| Crystal | Space group | System | Theory | Remark | Electron affinity χ [eV] | lab value |
|---|---|---|---|---|---|---|
| ordered Ge0.5Si0.5O2 | Pc, no. 7 | (010) slab, t_film = 5.1 Å | PBE+D3 | - | 4.18 | - |
| HfO2 | Pca2_1, no. 29 | (100) slab, t_film = 10.4 Å | AM05 | - | 2.81 | HfO2 (phase not stated): electron affinity 2.7 eV |
| CsCl-type AuCs | Pm-3m, no. 221 | (110) slab, t_film = 15.5 Å | DFT-PBE | - | 2.48 | AuCs (Pm-3m): electron affinity 1.4 eV |
| Cd2AsI | R3m, no. 160 | (11-20) slab, t_film = 4.5 Å | DFT-PBEsol | - | 3.44 | - |
| ordered SnS0.5Se0.5 | Pmc2_1, no. 26 | ultrathin sheet, N = 2 layers | DFT-PBE | doubtful | 3.64 | - |
| B2NP | R3m | (11-20) surface, 5.8 Å film | rVV10 | doubtful: the cells may differ in a second way, such as a distortion that only some of them made, so their differences needn't come from the stated change | 4.29 | - |
| Ga2CS | R3m, no. 160 | (11-20) slab, t_film = 10.5 Å | DFT (r2SCAN) | - | 3.91 | - |
| CdI2-type MgCl2 | - | ultrathin sheet, N = 4 layers | rev-vdW-DF2 | - | 2.62 | - |
| alpha-CsCl | - | (110) slab, t_film = 17.2 Å | DFT (r2SCAN) | - | 0.43 | - |
| CuAgS | Cmcm, no. 63 | (100) slab, t_film = 7.8 Å | vdW-DF-C09 | - | 4.02 | - |
| ZrHfSeS3O2 | - | ultrathin sheet | DFT (LDA) | doubtful | 4.36 | - |
| WCu2P2Cl2 | - | substitutional Ta impurity at the W site in a sheet, sublattice concentration 1/4 | hybrid DFT (HSE06) | doubtful | 4.00 | - |
| GaIn5Se5S | Cm, no. 8 | ultrathin sheet, N = 2 layers | DFT (LDA) | doubtful | 4.69 | - |
| NaHS | P21/m | (010) surface, 9.0 Å film | r2SCAN+D4 | - | 1.82 | - |
| corundum-type In2O3 | R-3c | (10-11) surface, 9.2 Å film | DFT-PBE | - | 5.71 | In2O3 (Ia-3): electron affinity 4.45 eV |
| PdF2-type MgF2 | - | (001) slab, t_film = 9.9 Å | HSE06@PBE | - | 2.13 | - |
| B3N2P | Cm, no. 8 | (010) slab, t_film = 6.7 Å | DFT-PBE | - | 5.56 | - |
| SnCdNa2Te4 | I-42m, no. 121 | (100) slab, t_film = 8.2 Å | DFT (LDA) | - | 4.62 | - |
| Si2N2O | - | (110) film, about 14 Å thick | DFT (LDA) | - | 3.27 | - |
| orthorhombic tridymite (SiO2) | C222_1, no. 20 | (110) slab, t_film = 13.2 Å | HSE06@PBE | - | 4.41 | SiO2 (amorphous): electron affinity 0.9 eV (300 K, approximate) |
| 2H-WTe2 | P63/mmc | sheet, 2 layers | rSCAN | - | 3.69 | - |
| Bi3SbTe6 | Pm, no. 6 | ultrathin sheet, thickness 1 layer | PBE+D3(BJ) | - | 4.27 | - |
| GaIn2As3 | P3m1, no. 156 | (11-20) slab, t_film = 4.2 Å | DFT-PBEsol | - | 3.66 | - |
| Li6TeO6 | R-3, no. 148 | (10-11) slab, t_film = 5.0 Å | HSE06@PBE | - | 1.77 | - |